Relaxed structures from a DFT study of an adlayer of MoO2 on Mo(111)

They can include metastable forms and reference structures, such as a clean host or a free molecule. Learned potentials proposed many of the starting structures, and made any amorphous part.

A slab (Mo91O14), relaxed in rev-vdW-DF2 with the first 42 atoms held:
105
Lattice="11.7814 0 0 -5.8907 10.203 0 0 0 27.5" pbc="T T F"
Mo 9.257 0.486 6
Mo 1.683 1.943 6
Mo 5.891 3.401 6
Mo -1.683 4.859 6
Mo 2.525 6.316 6
Mo 6.732 7.774 6
Mo -0.841 9.231 6
Mo 6.732 0.972 6.909
Mo -0.841 2.429 6.909
Mo 3.366 3.887 6.909
Mo 7.574 5.344 6.909
Mo 0 6.802 6.909
Mo 4.208 8.26 6.909
Mo -3.366 9.717 6.909
Mo 0 0 7.818
Mo 4.208 1.458 7.818
Mo 8.415 2.915 7.818
Mo 0.842 4.373 7.818
Mo 5.049 5.83 7.818
Mo -2.525 7.288 7.818
Mo 1.683 8.745 7.818
Mo 9.257 0.486 8.727
Mo 1.683 1.943 8.727
Mo 5.891 3.401 8.727
Mo -1.683 4.859 8.727
Mo 2.525 6.316 8.727
Mo 6.732 7.774 8.727
Mo -0.841 9.231 8.727
Mo 6.732 0.972 9.636
Mo -0.841 2.429 9.636
Mo 3.366 3.887 9.636
Mo 7.574 5.344 9.636
Mo 0 6.802 9.636
Mo 4.208 8.26 9.636
Mo -3.366 9.717 9.636
Mo 0 0 10.545
Mo 4.208 1.458 10.545
Mo 8.415 2.915 10.545
Mo 0.842 4.373 10.545
Mo 5.049 5.83 10.545
Mo -2.525 7.288 10.545
Mo 1.683 8.745 10.545
Mo 9.274 0.48 11.447
Mo 1.674 1.937 11.445
Mo 2.53 6.297 11.449
Mo 5.884 3.42 11.456
Mo -1.676 4.871 11.456
Mo 6.734 7.764 11.5
Mo -0.849 9.228 11.453
Mo 6.741 0.978 12.328
Mo -0.83 2.408 12.399
Mo 3.384 3.884 12.388
Mo 7.575 5.348 12.403
Mo -0.026 6.814 12.38
Mo 4.213 8.232 12.354
Mo -3.368 9.702 12.393
Mo 4.187 1.464 13.23
Mo 8.432 2.965 13.223
Mo 1.699 8.699 13.217
Mo 0.844 4.371 13.317
Mo 5.066 5.818 13.341
Mo -2.55 7.28 13.336
Mo 5.904 10.152 13.316
Mo 9.237 0.46 14.17
Mo 1.684 1.941 14.171
Mo 5.913 3.403 14.213
Mo -1.702 4.873 14.181
Mo 2.505 6.282 14.164
Mo -0.82 9.279 14.183
Mo 6.708 7.744 14.286
Mo 6.785 0.966 14.87
Mo -0.819 2.331 15.074
Mo -0.067 6.859 15.124
Mo 4.202 8.215 15.074
Mo 3.42 3.958 15.214
Mo -3.4 9.672 15.158
Mo 7.556 5.434 15.392
Mo 4.248 1.48 15.837
Mo 8.482 2.859 15.873
Mo 1.671 8.706 15.862
Mo 0.788 4.306 15.981
Mo 11.629 0.007 16.082
Mo 4.963 5.785 16.068
Mo -2.354 7.552 16.062
Mo 1.907 1.902 16.695
Mo -1.749 4.745 16.811
Mo 2.344 6.389 16.78
Mo 6.103 3.111 16.873
O 4.368 9.044 16.904
O 0.387 6.051 17.032
O -4.281 10.15 16.983
Mo 9.056 0.559 17.122
O 2.422 3.765 17.115
O -3.134 6.066 17.113
Mo -0.487 9.636 17.074
O 6.415 5.005 17.169
O 5.296 1.395 17.581
O 1.501 9.707 17.608
O -0.374 3.619 17.693
O 3.977 6.262 17.688
O -1.619 8.362 17.736
O 7.957 2.306 17.781
O 10.817 0.969 17.922
Mo 9.864 2.62 18.463
O 9.626 2.857 20.125

A slab (Mo92O16), relaxed in rev-vdW-DF2 with the first 42 atoms held:
108
Lattice="11.7814 0 0 -5.8907 10.203 0 0 0 27.5" pbc="T T F"
Mo 9.257 0.486 6
Mo 1.683 1.943 6
Mo 5.891 3.401 6
Mo -1.683 4.859 6
Mo 2.525 6.316 6
Mo 6.732 7.774 6
Mo -0.841 9.231 6
Mo 6.732 0.972 6.909
Mo -0.841 2.429 6.909
Mo 3.366 3.887 6.909
Mo 7.574 5.344 6.909
Mo 0 6.802 6.909
Mo 4.208 8.26 6.909
Mo -3.366 9.717 6.909
Mo 0 0 7.818
Mo 4.208 1.458 7.818
Mo 8.415 2.915 7.818
Mo 0.842 4.373 7.818
Mo 5.049 5.83 7.818
Mo -2.525 7.288 7.818
Mo 1.683 8.745 7.818
Mo 9.257 0.486 8.727
Mo 1.683 1.943 8.727
Mo 5.891 3.401 8.727
Mo -1.683 4.859 8.727
Mo 2.525 6.316 8.727
Mo 6.732 7.774 8.727
Mo -0.841 9.231 8.727
Mo 6.732 0.972 9.636
Mo -0.841 2.429 9.636
Mo 3.366 3.887 9.636
Mo 7.574 5.344 9.636
Mo 0 6.802 9.636
Mo 4.208 8.26 9.636
Mo -3.366 9.717 9.636
Mo 0 0 10.545
Mo 4.208 1.458 10.545
Mo 8.415 2.915 10.545
Mo 0.842 4.373 10.545
Mo 5.049 5.83 10.545
Mo -2.525 7.288 10.545
Mo 1.683 8.745 10.545
Mo 9.258 0.486 11.444
Mo 1.683 1.954 11.465
Mo 5.884 3.403 11.467
Mo -1.689 4.848 11.469
Mo 2.532 6.306 11.465
Mo 6.729 7.749 11.473
Mo -0.852 9.226 11.463
Mo 6.711 0.953 12.353
Mo -0.848 2.426 12.376
Mo 3.375 3.897 12.4
Mo 7.576 5.324 12.394
Mo -0.004 6.801 12.382
Mo 4.217 8.222 12.367
Mo -3.382 9.702 12.367
Mo 8.406 2.9 13.242
Mo 1.712 8.746 13.235
Mo 5.891 10.176 13.231
Mo 4.178 1.464 13.28
Mo 0.839 4.358 13.298
Mo -2.553 7.275 13.297
Mo 5.071 5.794 13.36
Mo 9.27 0.432 14.132
Mo 1.643 1.951 14.157
Mo 5.901 3.389 14.237
Mo -1.685 4.838 14.237
Mo 2.561 6.327 14.225
Mo 6.719 7.726 14.197
Mo -0.911 9.267 14.222
Mo 0.069 6.887 14.946
Mo 6.722 0.893 14.997
Mo 4.214 8.204 15.147
Mo -3.427 9.679 15.149
Mo -0.816 2.384 15.175
Mo 3.309 3.911 15.17
Mo 7.595 5.277 15.189
Mo 8.466 2.785 15.786
Mo 4.089 1.583 15.933
Mo 5.837 10.123 15.879
Mo 0.915 4.397 15.981
Mo -2.533 7.315 16
Mo 1.507 8.749 15.965
O -1.032 5.65 16.143
Mo 5.108 5.665 16.243
Mo 9.234 0.303 16.882
Mo 1.486 1.866 16.916
Mo 6.785 7.673 16.86
O 2.892 0.327 16.985
Mo 6.113 2.91 17.032
Mo 2.575 6.423 17.019
O 3.219 8.39 17.009
O 7.536 1.474 17.055
O -0.277 3.167 17.078
O 8.297 5.87 17.111
Mo -0.94 9.551 17.179
Mo -2.127 4.284 17.363
O 5.056 1.312 17.71
O 5.954 4.542 17.739
O 1.26 5.391 17.717
O -1.91 8.099 17.735
O 0.737 9.098 17.769
O 4.194 6.213 17.893
Mo 5.813 10.033 18.39
O 9.935 0.25 18.716
O 1.015 1.252 18.742
O 6.513 8.339 18.676
O 9.14 3.63 18.837

A slab (Mo92O16), relaxed in rev-vdW-DF2 with the first 42 atoms held:
108
Lattice="11.7814 0 0 -5.8907 10.203 0 0 0 27.5" pbc="T T F"
Mo 9.257 0.486 6
Mo 1.683 1.943 6
Mo 5.891 3.401 6
Mo -1.683 4.859 6
Mo 2.525 6.316 6
Mo 6.732 7.774 6
Mo -0.841 9.231 6
Mo 6.732 0.972 6.909
Mo -0.841 2.429 6.909
Mo 3.366 3.887 6.909
Mo 7.574 5.344 6.909
Mo 0 6.802 6.909
Mo 4.208 8.26 6.909
Mo -3.366 9.717 6.909
Mo 0 0 7.818
Mo 4.208 1.458 7.818
Mo 8.415 2.915 7.818
Mo 0.842 4.373 7.818
Mo 5.049 5.83 7.818
Mo -2.525 7.288 7.818
Mo 1.683 8.745 7.818
Mo 9.257 0.486 8.727
Mo 1.683 1.943 8.727
Mo 5.891 3.401 8.727
Mo -1.683 4.859 8.727
Mo 2.525 6.316 8.727
Mo 6.732 7.774 8.727
Mo -0.841 9.231 8.727
Mo 6.732 0.972 9.636
Mo -0.841 2.429 9.636
Mo 3.366 3.887 9.636
Mo 7.574 5.344 9.636
Mo 0 6.802 9.636
Mo 4.208 8.26 9.636
Mo -3.366 9.717 9.636
Mo 0 0 10.545
Mo 4.208 1.458 10.545
Mo 8.415 2.915 10.545
Mo 0.842 4.373 10.545
Mo 5.049 5.83 10.545
Mo -2.525 7.288 10.545
Mo 1.683 8.745 10.545
Mo -1.683 4.86 11.449
Mo 9.248 0.475 11.454
Mo 1.686 1.953 11.458
Mo 5.893 3.407 11.469
Mo 2.529 6.313 11.463
Mo 6.732 7.752 11.471
Mo -0.852 9.223 11.469
Mo 6.717 0.959 12.354
Mo -0.85 2.424 12.362
Mo 3.384 3.903 12.391
Mo 7.581 5.33 12.383
Mo -0.003 6.802 12.366
Mo 4.21 8.228 12.371
Mo -3.381 9.701 12.365
Mo 5.883 10.175 13.22
Mo 4.197 1.463 13.269
Mo 8.411 2.896 13.268
Mo 0.837 4.377 13.281
Mo 5.074 5.81 13.346
Mo -2.535 7.274 13.31
Mo 1.675 8.722 13.275
Mo 1.642 1.957 14.135
Mo 9.256 0.446 14.15
Mo 5.928 3.406 14.25
Mo -1.68 4.824 14.187
Mo 2.561 6.334 14.218
Mo 6.723 7.729 14.203
Mo -0.908 9.255 14.232
Mo 6.728 0.908 15.027
Mo -0.824 2.391 15.142
Mo 3.348 3.924 15.112
Mo 0.022 6.799 15.088
Mo -3.433 9.711 15.116
Mo 7.643 5.294 15.178
Mo 4.196 8.206 15.157
Mo 4.06 1.62 15.913
Mo 8.474 2.774 15.947
Mo 0.967 4.401 15.948
Mo 5.821 10.117 15.866
Mo -2.487 7.345 16.012
Mo 1.492 8.718 15.969
Mo 5.145 5.697 16.233
Mo 9.197 0.284 16.871
O 2.825 0.399 16.946
Mo 1.442 1.871 16.889
Mo -1.748 4.678 16.882
O -0.826 6.458 16.895
Mo 6.775 7.686 16.862
O 7.429 1.388 17.029
Mo 6.069 2.91 17.03
O -0.248 3.19 17.026
Mo 2.643 6.386 17.024
O 3.186 8.354 17.036
O 8.297 5.938 17.086
Mo -1.004 9.615 17.21
O 4.975 1.354 17.736
O 8.99 3.389 17.746
O 6.014 4.568 17.693
O 1.435 5.223 17.727
O -2.169 8.358 17.779
O 0.65 9.049 17.756
O 4.257 6.209 17.913
Mo 5.781 10.05 18.381
O 9.9 0.247 18.705
O 0.967 1.282 18.727
O 6.489 8.367 18.674

A slab (Mo92O16), relaxed in rev-vdW-DF2 with the first 42 atoms held:
108
Lattice="11.7814 0 0 -5.8907 10.203 0 0 0 27.5" pbc="T T F"
Mo 9.257 0.486 6
Mo 1.683 1.943 6
Mo 5.891 3.401 6
Mo -1.683 4.859 6
Mo 2.525 6.316 6
Mo 6.732 7.774 6
Mo -0.841 9.231 6
Mo 6.732 0.972 6.909
Mo -0.841 2.429 6.909
Mo 3.366 3.887 6.909
Mo 7.574 5.344 6.909
Mo 0 6.802 6.909
Mo 4.208 8.26 6.909
Mo -3.366 9.717 6.909
Mo 0 0 7.818
Mo 4.208 1.458 7.818
Mo 8.415 2.915 7.818
Mo 0.842 4.373 7.818
Mo 5.049 5.83 7.818
Mo -2.525 7.288 7.818
Mo 1.683 8.745 7.818
Mo 9.257 0.486 8.727
Mo 1.683 1.943 8.727
Mo 5.891 3.401 8.727
Mo -1.683 4.859 8.727
Mo 2.525 6.316 8.727
Mo 6.732 7.774 8.727
Mo -0.841 9.231 8.727
Mo 6.732 0.972 9.636
Mo -0.841 2.429 9.636
Mo 3.366 3.887 9.636
Mo 7.574 5.344 9.636
Mo 0 6.802 9.636
Mo 4.208 8.26 9.636
Mo -3.366 9.717 9.636
Mo 0 0 10.545
Mo 4.208 1.458 10.545
Mo 8.415 2.915 10.545
Mo 0.842 4.373 10.545
Mo 5.049 5.83 10.545
Mo -2.525 7.288 10.545
Mo 1.683 8.745 10.545
Mo 9.259 0.489 11.454
Mo 1.679 1.954 11.458
Mo 5.891 3.401 11.466
Mo -1.689 4.841 11.475
Mo 2.537 6.307 11.464
Mo 6.735 7.752 11.472
Mo -0.848 9.23 11.456
Mo 6.728 0.965 12.369
Mo -0.858 2.42 12.381
Mo 3.367 3.902 12.392
Mo 7.581 5.321 12.383
Mo -0.002 6.797 12.381
Mo 4.219 8.236 12.371
Mo -3.385 9.703 12.373
Mo 1.727 8.745 13.228
Mo 5.882 10.182 13.242
Mo 4.177 1.465 13.256
Mo 8.421 2.894 13.276
Mo 0.838 4.353 13.304
Mo -2.542 7.27 13.288
Mo 5.076 5.815 13.351
Mo 1.618 1.95 14.149
Mo 9.252 0.449 14.2
Mo 5.913 3.419 14.201
Mo -1.692 4.811 14.249
Mo 2.565 6.331 14.231
Mo 6.737 7.734 14.197
Mo -0.891 9.247 14.2
Mo 0.078 6.871 14.937
Mo 6.719 0.899 15.03
Mo 4.25 8.215 15.142
Mo -3.423 9.68 15.139
Mo -0.839 2.368 15.197
Mo 3.344 3.914 15.169
Mo 7.609 5.267 15.164
Mo 4.085 1.582 15.779
Mo 8.414 2.757 15.944
Mo 1.564 8.752 15.929
Mo 5.891 10.119 15.907
Mo 0.938 4.358 15.981
Mo -2.497 7.296 15.971
O -0.997 5.623 16.141
Mo 5.092 5.709 16.258
Mo 5.982 3.187 16.848
Mo 1.562 1.847 16.918
Mo 6.862 7.646 16.851
O 3.097 0.334 17.048
O 5.71 1.192 16.99
Mo 2.519 6.437 17.009
O 3.256 8.39 17.012
Mo -0.941 9.431 17.013
Mo 9.29 0.222 17.107
O -0.225 3.104 17.061
O 8.274 5.923 17.106
Mo -2.147 4.422 17.398
O 8.352 1.667 17.666
O 1.245 5.368 17.716
O -1.848 7.995 17.719
O 0.73 8.982 17.704
O 6.058 4.714 17.801
O 4.154 6.222 17.871
Mo 6.005 9.951 18.433
O 6.789 8.296 18.687
O 1.13 1.245 18.755
O 4.252 10.087 18.885
O 9.391 3.823 18.95

A slab (Mo94O20), relaxed in rev-vdW-DF2 with the first 42 atoms held:
114
Lattice="11.7814 0 0 -5.8907 10.203 0 0 0 27.5" pbc="T T F"
Mo 9.257 0.486 6
Mo 1.683 1.943 6
Mo 5.891 3.401 6
Mo -1.683 4.859 6
Mo 2.525 6.316 6
Mo 6.732 7.774 6
Mo -0.841 9.231 6
Mo 6.732 0.972 6.909
Mo -0.841 2.429 6.909
Mo 3.366 3.887 6.909
Mo 7.574 5.344 6.909
Mo 0 6.802 6.909
Mo 4.208 8.26 6.909
Mo -3.366 9.717 6.909
Mo 0 0 7.818
Mo 4.208 1.458 7.818
Mo 8.415 2.915 7.818
Mo 0.842 4.373 7.818
Mo 5.049 5.83 7.818
Mo -2.525 7.288 7.818
Mo 1.683 8.745 7.818
Mo 9.257 0.486 8.727
Mo 1.683 1.943 8.727
Mo 5.891 3.401 8.727
Mo -1.683 4.859 8.727
Mo 2.525 6.316 8.727
Mo 6.732 7.774 8.727
Mo -0.841 9.231 8.727
Mo 6.732 0.972 9.636
Mo -0.841 2.429 9.636
Mo 3.366 3.887 9.636
Mo 7.574 5.344 9.636
Mo 0 6.802 9.636
Mo 4.208 8.26 9.636
Mo -3.366 9.717 9.636
Mo 0 0 10.545
Mo 4.208 1.458 10.545
Mo 8.415 2.915 10.545
Mo 0.842 4.373 10.545
Mo 5.049 5.83 10.545
Mo -2.525 7.288 10.545
Mo 1.683 8.745 10.545
Mo 9.268 0.48 11.447
Mo 1.693 1.947 11.468
Mo 5.905 3.399 11.45
Mo -1.682 4.864 11.452
Mo 2.522 6.315 11.45
Mo 6.717 7.773 11.465
Mo -0.859 9.23 11.458
Mo 6.747 0.958 12.36
Mo -0.812 2.433 12.351
Mo 3.371 3.9 12.372
Mo 7.573 5.331 12.388
Mo -0.007 6.799 12.362
Mo 4.197 8.244 12.37
Mo -3.391 9.699 12.385
Mo 4.225 1.454 13.268
Mo 8.46 2.912 13.27
Mo 0.84 4.392 13.283
Mo 5.051 5.814 13.288
Mo -2.57 7.269 13.286
Mo 1.661 8.727 13.257
Mo -5.87 10.2 13.301
Mo 9.322 0.476 14.186
Mo 1.724 1.957 14.218
Mo 5.914 3.354 14.178
Mo -1.68 4.866 14.165
Mo 2.502 6.305 14.235
Mo 6.65 7.746 14.245
Mo -0.922 9.241 14.217
Mo 6.83 0.945 15.042
Mo 4.207 8.278 15.015
Mo -0.75 2.45 15.062
Mo 3.319 3.918 15.107
Mo -0.076 6.801 15.103
Mo 7.59 5.232 15.204
Mo -3.396 9.699 15.159
Mo 4.26 1.498 15.908
Mo -2.765 7.244 15.913
Mo 1.454 8.704 15.914
Mo 8.701 2.873 15.984
Mo 5.076 5.653 15.954
Mo 0.083 0.123 16.097
Mo 0.865 4.384 16.072
Mo 9.406 0.202 16.881
Mo 6.202 2.79 16.928
Mo 2.758 6.474 16.918
O -1.01 7.056 16.921
O 3.139 8.389 16.917
O 2.972 0.318 16.983
O 7.739 1.414 17.049
O 4.04 3.275 16.976
O 6.598 4.775 17.005
Mo -1.584 5.003 17.023
Mo 6.224 7.783 17.101
Mo -0.92 9.433 17.188
Mo 2.096 2.232 17.311
O 5.252 1.111 17.685
Mo -0.809 2.358 17.682
O 4.687 6.598 17.708
O 0.799 8.921 17.731
O 5.163 9.331 17.665
O -3.805 7.333 17.755
O 0.701 1.022 17.857
O 9.253 3.466 17.856
O 1.532 5.372 17.864
O 2.167 3.185 18.908
O -1.71 8.674 18.858
O -0.887 5.564 18.963
Mo -2.273 6.923 19.014
Mo 0.708 4.384 19.408
O -0.437 2.961 19.54
O -3.147 6.611 20.421
O 1.133 4.923 20.95

A slab (Mo94O20), relaxed in rev-vdW-DF2 with the first 42 atoms held:
114
Lattice="11.7814 0 0 -5.8907 10.203 0 0 0 27.5" pbc="T T F"
Mo 9.257 0.486 6
Mo 1.683 1.943 6
Mo 5.891 3.401 6
Mo -1.683 4.859 6
Mo 2.525 6.316 6
Mo 6.732 7.774 6
Mo -0.841 9.231 6
Mo 6.732 0.972 6.909
Mo -0.841 2.429 6.909
Mo 3.366 3.887 6.909
Mo 7.574 5.344 6.909
Mo 0 6.802 6.909
Mo 4.208 8.26 6.909
Mo -3.366 9.717 6.909
Mo 0 0 7.818
Mo 4.208 1.458 7.818
Mo 8.415 2.915 7.818
Mo 0.842 4.373 7.818
Mo 5.049 5.83 7.818
Mo -2.525 7.288 7.818
Mo 1.683 8.745 7.818
Mo 9.257 0.486 8.727
Mo 1.683 1.943 8.727
Mo 5.891 3.401 8.727
Mo -1.683 4.859 8.727
Mo 2.525 6.316 8.727
Mo 6.732 7.774 8.727
Mo -0.841 9.231 8.727
Mo 6.732 0.972 9.636
Mo -0.841 2.429 9.636
Mo 3.366 3.887 9.636
Mo 7.574 5.344 9.636
Mo 0 6.802 9.636
Mo 4.208 8.26 9.636
Mo -3.366 9.717 9.636
Mo 0 0 10.545
Mo 4.208 1.458 10.545
Mo 8.415 2.915 10.545
Mo 0.842 4.373 10.545
Mo 5.049 5.83 10.545
Mo -2.525 7.288 10.545
Mo 1.683 8.745 10.545
Mo 2.511 6.319 11.445
Mo 6.732 7.757 11.442
Mo 9.253 0.489 11.469
Mo 1.692 1.941 11.459
Mo 5.906 3.379 11.467
Mo -1.682 4.864 11.477
Mo -0.845 9.242 11.467
Mo 4.203 8.237 12.343
Mo 6.755 0.975 12.399
Mo -0.848 2.434 12.376
Mo 3.354 3.885 12.354
Mo 7.583 5.319 12.389
Mo -0.002 6.814 12.367
Mo -3.373 9.699 12.365
Mo 5.891 10.176 13.226
Mo 4.226 1.451 13.297
Mo 8.455 2.9 13.328
Mo 0.809 4.373 13.297
Mo 5.063 5.788 13.261
Mo -2.536 7.276 13.288
Mo 1.668 8.771 13.279
Mo 9.291 0.475 14.224
Mo 1.653 1.938 14.156
Mo 5.913 3.401 14.2
Mo -1.664 4.888 14.217
Mo 2.491 6.312 14.165
Mo 6.7 7.704 14.194
Mo -0.846 9.259 14.218
Mo 4.236 8.192 14.991
Mo 3.326 3.864 15.086
Mo -0.004 6.853 15.124
Mo -3.362 9.69 15.104
Mo -0.769 2.391 15.19
Mo 7.649 5.244 15.184
Mo 6.779 1.075 15.289
Mo 4.149 1.553 15.862
Mo 1.708 8.782 15.935
Mo 5.918 10.075 15.873
Mo 4.973 5.688 16.003
Mo -2.686 7.321 15.99
Mo 8.663 2.965 16.06
Mo 0.814 4.41 16.051
Mo 2.563 6.385 16.789
Mo 6.556 7.549 16.847
Mo 1.678 1.756 16.858
Mo 6.084 3.327 16.945
O -0.893 7.265 16.932
O 3.118 0.204 16.995
O 8.142 1.181 17.025
O 3.381 8.22 17.005
Mo -0.744 9.445 17.036
O 5.708 1.255 17.126
O 0.047 2.834 17.061
Mo -1.533 5.253 17.074
O 6.681 5.36 17.081
Mo 3.82 10.116 17.205
O 0.958 8.985 17.707
O 5.785 9.2 17.661
O 1.701 4.987 17.842
O 9.457 3.634 17.881
Mo 3.426 3.824 17.87
O 4.102 5.762 17.907
O -3.572 7.59 18.037
O 2.377 2.454 18.56
O 5.051 3.42 18.628
Mo 8.413 2.321 18.751
O 9.704 0.922 18.857
O -1.488 5.87 19.02
O -1.321 8.987 19.002
Mo -2.272 7.499 19.357
O 7.558 2.635 20.166
O -2.88 7.559 20.932

A slab (Mo94O20), relaxed in rev-vdW-DF2 with the first 42 atoms held:
114
Lattice="11.7814 0 0 -5.8907 10.203 0 0 0 27.5" pbc="T T F"
Mo 9.257 0.486 6
Mo 1.683 1.943 6
Mo 5.891 3.401 6
Mo -1.683 4.859 6
Mo 2.525 6.316 6
Mo 6.732 7.774 6
Mo -0.841 9.231 6
Mo 6.732 0.972 6.909
Mo -0.841 2.429 6.909
Mo 3.366 3.887 6.909
Mo 7.574 5.344 6.909
Mo 0 6.802 6.909
Mo 4.208 8.26 6.909
Mo -3.366 9.717 6.909
Mo 0 0 7.818
Mo 4.208 1.458 7.818
Mo 8.415 2.915 7.818
Mo 0.842 4.373 7.818
Mo 5.049 5.83 7.818
Mo -2.525 7.288 7.818
Mo 1.683 8.745 7.818
Mo 9.257 0.486 8.727
Mo 1.683 1.943 8.727
Mo 5.891 3.401 8.727
Mo -1.683 4.859 8.727
Mo 2.525 6.316 8.727
Mo 6.732 7.774 8.727
Mo -0.841 9.231 8.727
Mo 6.732 0.972 9.636
Mo -0.841 2.429 9.636
Mo 3.366 3.887 9.636
Mo 7.574 5.344 9.636
Mo 0 6.802 9.636
Mo 4.208 8.26 9.636
Mo -3.366 9.717 9.636
Mo 0 0 10.545
Mo 4.208 1.458 10.545
Mo 8.415 2.915 10.545
Mo 0.842 4.373 10.545
Mo 5.049 5.83 10.545
Mo -2.525 7.288 10.545
Mo 1.683 8.745 10.545
Mo 5.902 3.396 11.446
Mo 9.271 0.48 11.455
Mo 1.694 1.944 11.466
Mo -1.681 4.869 11.453
Mo 2.526 6.315 11.457
Mo 6.72 7.773 11.464
Mo -0.857 9.234 11.466
Mo -0.815 2.433 12.341
Mo 6.73 0.957 12.355
Mo 3.376 3.892 12.372
Mo 7.574 5.335 12.382
Mo 0.001 6.817 12.366
Mo 4.2 8.23 12.364
Mo -3.384 9.697 12.392
Mo 4.21 1.457 13.295
Mo 8.46 2.907 13.263
Mo 0.833 4.396 13.28
Mo 5.066 5.8 13.306
Mo -2.556 7.288 13.286
Mo 1.661 8.738 13.262
Mo -5.878 10.188 13.291
Mo 9.294 0.451 14.166
Mo 1.689 1.949 14.172
Mo 5.921 3.346 14.163
Mo -1.666 4.872 14.158
Mo 2.524 6.307 14.233
Mo 6.66 7.737 14.251
Mo -0.912 9.277 14.268
Mo -0.758 2.431 15.045
Mo 4.215 8.254 15.012
Mo 6.826 0.963 15.056
Mo 3.288 3.896 15.078
Mo -0.04 6.815 15.086
Mo 7.633 5.246 15.175
Mo -3.403 9.733 15.203
Mo 8.714 2.823 15.935
Mo -2.72 7.283 15.898
Mo 1.493 8.731 15.936
Mo -0.016 0.048 16.031
Mo 4.197 1.584 15.961
Mo 5.109 5.528 16.015
Mo 0.855 4.393 16.069
Mo 6.21 2.88 16.9
O 4.328 3.732 16.924
Mo 2.829 6.475 16.928
O -0.968 7.102 16.913
O 3.224 8.399 16.919
O 2.926 0.362 17.043
O 7.69 1.42 17.014
Mo 1.599 2.001 17.034
O 6.754 4.827 17.016
Mo -1.513 5.06 17.004
Mo 6.316 7.724 17.104
Mo 9.342 0.176 17.234
Mo -0.908 9.552 17.232
O 5.199 1.263 17.713
O 4.761 6.601 17.726
O -3.699 7.297 17.742
O 0.832 9.059 17.741
O 5.386 9.309 17.726
Mo -0.964 2.308 17.767
O 9.254 3.58 17.78
O 1.685 5.224 17.803
O 2.012 2.773 18.731
O 9.728 1.011 18.803
O -1.672 8.706 18.832
O -0.766 5.548 18.911
Mo -2.135 6.911 19.023
Mo 0.85 4.186 19.31
O -0.46 2.953 19.593
O -3.036 6.595 20.407
O 1.424 4.798 20.781

A slab (Mo94O20), relaxed in rev-vdW-DF2 with the first 42 atoms held:
114
Lattice="11.7814 0 0 -5.8907 10.203 0 0 0 27.5" pbc="T T F"
Mo 9.257 0.486 6
Mo 1.683 1.943 6
Mo 5.891 3.401 6
Mo -1.683 4.859 6
Mo 2.525 6.316 6
Mo 6.732 7.774 6
Mo -0.841 9.231 6
Mo 6.732 0.972 6.909
Mo -0.841 2.429 6.909
Mo 3.366 3.887 6.909
Mo 7.574 5.344 6.909
Mo 0 6.802 6.909
Mo 4.208 8.26 6.909
Mo -3.366 9.717 6.909
Mo 0 0 7.818
Mo 4.208 1.458 7.818
Mo 8.415 2.915 7.818
Mo 0.842 4.373 7.818
Mo 5.049 5.83 7.818
Mo -2.525 7.288 7.818
Mo 1.683 8.745 7.818
Mo 9.257 0.486 8.727
Mo 1.683 1.943 8.727
Mo 5.891 3.401 8.727
Mo -1.683 4.859 8.727
Mo 2.525 6.316 8.727
Mo 6.732 7.774 8.727
Mo -0.841 9.231 8.727
Mo 6.732 0.972 9.636
Mo -0.841 2.429 9.636
Mo 3.366 3.887 9.636
Mo 7.574 5.344 9.636
Mo 0 6.802 9.636
Mo 4.208 8.26 9.636
Mo -3.366 9.717 9.636
Mo 0 0 10.545
Mo 4.208 1.458 10.545
Mo 8.415 2.915 10.545
Mo 0.842 4.373 10.545
Mo 5.049 5.83 10.545
Mo -2.525 7.288 10.545
Mo 1.683 8.745 10.545
Mo 9.26 0.476 11.447
Mo -1.686 4.858 11.446
Mo 1.694 1.954 11.46
Mo 5.896 3.405 11.458
Mo 2.524 6.32 11.46
Mo 6.713 7.769 11.45
Mo -0.856 9.228 11.456
Mo -0.821 2.435 12.341
Mo 6.742 0.955 12.365
Mo 3.374 3.913 12.368
Mo 7.561 5.334 12.384
Mo 0.008 6.799 12.365
Mo 4.197 8.234 12.399
Mo -3.39 9.708 12.37
Mo 0.008 0 13.272
Mo 4.227 1.453 13.261
Mo 8.437 2.907 13.265
Mo 0.84 4.394 13.278
Mo 5.043 5.828 13.323
Mo -2.55 7.256 13.265
Mo 1.673 8.727 13.283
Mo 9.292 0.467 14.178
Mo 1.733 1.983 14.194
Mo 5.909 3.368 14.197
Mo -1.696 4.864 14.154
Mo 6.661 7.749 14.21
Mo -0.917 9.228 14.2
Mo 2.52 6.313 14.275
Mo -0.792 2.466 15.029
Mo 6.806 0.923 15.063
Mo 3.33 3.914 15.12
Mo -0.06 6.792 15.115
Mo -3.389 9.673 15.117
Mo 7.582 5.25 15.19
Mo 4.155 8.293 15.241
Mo 0.097 0.189 15.927
Mo 4.222 1.47 15.896
Mo -2.725 7.245 15.912
Mo 8.636 2.859 15.98
Mo 1.378 8.696 15.985
Mo 0.825 4.346 16.058
Mo 5.122 5.71 16.059
Mo 9.351 0.222 16.82
Mo 6.579 7.78 16.813
Mo 6.142 2.762 16.948
O -1.006 6.97 16.945
O 2.947 0.27 16.974
O 3.952 3.214 16.977
O 6.616 4.722 17.038
Mo -1.582 4.934 17.003
Mo 2.678 6.336 17.003
O 7.689 1.4 17.059
O 2.976 8.238 17.078
O 5.083 9.07 17.108
Mo -0.971 9.414 17.19
Mo 2.009 2.126 17.27
O 5.197 1.09 17.688
Mo -0.865 2.255 17.666
O 0.611 0.871 17.812
O 9.232 3.417 17.842
O 4.325 6.026 17.847
O -3.681 7.14 17.824
O 0.729 8.902 17.786
O 1.413 5.246 17.884
O 2.075 3.051 18.902
O -1.679 8.616 18.912
O -0.914 5.438 18.972
Mo -2.219 6.873 19.084
Mo 0.641 4.219 19.446
O -0.524 2.811 19.547
O -3.026 6.609 20.539
O 1.046 4.73 21.003
